{"compound": "a-In–Ga–Zn–O with cation ratio In:Ga:Zn = 3:1:2", "system": "Zn atom (bonded to 5 O; 3.97 Å from the defect) at interstitial H (charge -1; as H on metal; nearest metals In at 1.7 Å, Ga at 1.9 Å, Zn at 2.9 Å, Ga at 3.0 Å and Ga at 3.2 Å)", "method": "HSE06 on r²SCAN geometries", "remark": "such values missed their lab check; a learned potential made the glass; usually not the lowest form at this charge", "nuclear quadrupole coupling constant C_Q of ⁶⁷Zn [MHz]": 13.2}
{"compound": "hydroxylated bixbyite In2O3(111), with 3.4 bridging OH per nm²", "system": "C atom (in C2H5S; bonded to 3 H and C) of the adsorbed product of the step OH* + EtSH → SEt* + H2O, coverage 0.56 per nm²", "method": "HSE06 ΔSCF on r²SCAN+rVV10 geometries", "remark": "its lab check passed, but had no case like this; the product may have lower forms", "C 1s XPS binding energy referred to the vacuum level of the surface before adsorption and calibrated to a single measured peak [eV]": 289.19}